GaAl5P2As4 (space group Cm); HSE06@PBE; calculated E_gap 2.09 eV